r2SCAN meta-GGA predicts that La4CuAl (P21/m) has a volume per atom of 29.4 Å³ per atom.